We ran r2SCAN+rVV10 on C6H16Cl2CuN8O2S2 [P21/c] and found that its nearest-neighbour O–H distance is 0.98 angstrom, its nearest-neighbour N–H distance is 1.04 angstrom, its nearest-neighbour C–H distance is 1.09 angstrom, its nearest-neighbour C–N distance is 1.31 angstrom, its nearest-neighbour C–S distance is 1.68 angstrom and its nearest-neighbour Cu–N distance is 2.04 angstrom.
When Eu3Mg5Si5 [Pnma, No. 62] is calculated with r²SCAN, the nearest-neighbour Si–Si distance is 2.38 angstrom, the nearest-neighbour Mg–Si distance is 2.66 angstrom and the nearest-neighbour Eu–Si distance is 3.10 angstrom.
We ran r²SCAN on Cm2O2(CO3) [Cmcm] and found that its nearest-neighbour C–O distance is 1.27 angstrom and its dNN(Cm–O) is 2.36 angstrom.
When Rb3Co2F9 [C2, No. 5] is calculated with r2SCAN+U, the nearest-neighbour Co–F distance is 1.83 angstrom and the nearest-neighbour Rb–F distance is 2.83 angstrom.
We ran r²SCAN on PdGaGe [F-43m, No. 216] and found that its nearest-neighbour Pd–Ga distance is 2.58 angstrom and its nearest-neighbour Pd–Ge distance is 2.58 angstrom.
We ran r2SCAN+rVV10 on Cs2ReI6 [Fm-3m, No. 225] and found that its nearest-neighbour Re–I distance is 2.74 angstrom and its nearest-neighbour Cs–I distance is 4.03 angstrom.
We ran r²SCAN on LaNi2Ga [Pmma] and found that its nearest-neighbour Ni–Ga distance is 2.41 angstrom and its nearest-neighbour La–Ni distance is 2.82 angstrom.
We ran r²SCAN on Mg2Rh3Ga2 [C2/m, No. 12] and found that its nearest-neighbour Rh–Ga distance is 2.47 angstrom and its nearest-neighbour Mg–Rh distance is 2.66 angstrom.
We ran r²SCAN on Sc2Cu3Au [P4mm, No. 99] and found that its nearest-neighbour Sc–Cu distance is 2.65 angstrom, its nearest-neighbour Cu–Cu distance is 2.69 angstrom and its nearest-neighbour Cu–Au distance is 2.78 angstrom.
We ran r²SCAN on LiTlPtO4 [Imma] and found that its nearest-neighbour Li–O distance is 1.90 angstrom, its nearest-neighbour Pt–O distance is 2.01 angstrom and its nearest-neighbour Tl–O distance is 2.27 angstrom.
When lithium terbium polyphosphate [C2/c, No. 15] is calculated with r²SCAN, the nearest-neighbour P–O distance is 1.49 angstrom, the nearest-neighbour Li–O distance is 1.96 angstrom and the nearest-neighbour Tb–O distance is 2.30 angstrom.
When trisilver arsenide [I4/mmm, No. 139] is calculated with r²SCAN, the nearest-neighbour Ag–Ag distance is 2.93 angstrom and the nearest-neighbour Ag–As distance is 2.93 angstrom.
When Po3Br [P-1, No. 2] is calculated with r2SCAN+rVV10, the nearest-neighbour Po–Po distance is 2.96 angstrom and the nearest-neighbour Po–Br distance is 3.21 angstrom.
We ran r²SCAN on MnPd8Sb2 [Imm2, No. 44] and found that its nearest-neighbour Pd–Sb distance is 2.59 angstrom, its nearest-neighbour Pd–Pd distance is 2.64 angstrom and its nearest-neighbour Mn–Pd distance is 2.67 angstrom.
When Y2Ag3Al5 [Ibam, No. 72] is calculated with r²SCAN, the nearest-neighbour Ag–Al distance is 2.46 angstrom and the nearest-neighbour Y–Al distance is 3.18 angstrom.
When Pd14AuGe [Amm2, No. 38] is calculated with r²SCAN, the nearest-neighbour Pd–Ge distance is 2.73 angstrom, the nearest-neighbour Pd–Pd distance is 2.74 angstrom and the nearest-neighbour Pd–Au distance is 2.75 angstrom.
When K3AgCo2Br8 [P-3m1] is calculated with r2SCAN+U+rVV10, the nearest-neighbour Co–Br distance is 2.35 angstrom, the nearest-neighbour Ag–Br distance is 2.79 angstrom and the nearest-neighbour K–Br distance is 3.11 angstrom.
When yttrium triformate [R3m, No. 160] is calculated with r²SCAN, the nearest-neighbour H–C distance is 1.09 angstrom, the nearest-neighbour C–O distance is 1.25 angstrom and the nearest-neighbour Y–O distance is 2.36 angstrom.
When Ir2NiSi [I4/mcm, No. 140] is calculated with r²SCAN, the nearest-neighbour Ir–Si distance is 2.35 angstrom and the nearest-neighbour Ni–Si distance is 2.61 angstrom.
When BaAgBSe3 [C2/m, No. 12] is calculated with r2SCAN+rVV10, the nearest-neighbour B–Se distance is 1.94 angstrom, the nearest-neighbour Ag–Se distance is 2.49 angstrom and the nearest-neighbour Ba–Se distance is 3.35 angstrom.
We ran r²SCAN on SrPd7Bi2P2 [C2/m, No. 12] and found that its nearest-neighbour Pd–P distance is 2.28 angstrom, its nearest-neighbour Pd–Bi distance is 2.82 angstrom and its nearest-neighbour Sr–Pd distance is 3.02 angstrom.
When C17H16O3 [P-1] is calculated with r2SCAN+rVV10, the nearest-neighbour C–H distance is 1.08 angstrom, the nearest-neighbour C–O distance is 1.24 angstrom and the nearest-neighbour C–C distance is 1.35 angstrom.
When Ag3Au3Al2 [P-62m, No. 189] is calculated with r²SCAN, the nearest-neighbour Au–Al distance is 2.67 angstrom and the nearest-neighbour Ag–Al distance is 2.89 angstrom.
When MnRu3Ir12 [P4/mmm, No. 123] is calculated with r²SCAN, the nearest-neighbour Ru–Ir distance is 2.68 angstrom and the nearest-neighbour Mn–Ir distance is 2.70 angstrom.
When TiNbPt2 [Cmmm, No. 65] is calculated with r²SCAN, the nearest-neighbour Pt–Pt distance is 2.80 angstrom and the nearest-neighbour Ti–Nb distance is 2.80 angstrom.
When Sc4Ta2C3S3 [C2/c, No. 15] is calculated with r²SCAN, the nearest-neighbour Ta–C distance is 2.18 angstrom, the nearest-neighbour Sc–C distance is 2.32 angstrom and the nearest-neighbour Sc–S distance is 2.60 angstrom.
We ran r2SCAN+U on La2CoTi3O10 [I-4m2] and found that its nearest-neighbour Ti–O distance is 1.79 angstrom, its nearest-neighbour Co–O distance is 2.06 angstrom and its nearest-neighbour La–O distance is 2.50 angstrom.
When Ag15In4Sb [P4/mmm, No. 123] is calculated with r²SCAN, the nearest-neighbour Ag–In distance is 2.95 angstrom and the nearest-neighbour Ag–Sb distance is 2.97 angstrom.
When Hf3CoGe3 [C2/m, No. 12] is calculated with r²SCAN, the nearest-neighbour Co–Ge distance is 2.31 angstrom, the nearest-neighbour Ge–Ge distance is 2.57 angstrom and the nearest-neighbour Hf–Ge distance is 2.67 angstrom.
We ran r2SCAN+U on ferrous aluminate [P1, No. 1] and found that its nearest-neighbour Al–O distance is 1.81 angstrom and its nearest-neighbour Fe–O distance is 1.96 angstrom.
When Gd3Sc2S7 [Cm, No. 8] is calculated with r²SCAN, the nearest-neighbour Sc–S distance is 2.54 angstrom and the nearest-neighbour Gd–S distance is 2.70 angstrom.
We ran r²SCAN on Ti5Te [P-62m, No. 189] and found that its nearest-neighbour Ti–Ti distance is 2.81 angstrom and its nearest-neighbour Ti–Te distance is 2.88 angstrom.